[PBEsol] rhombohedral CdHgS2 (R3m): volume = 25.2 Å³ per atom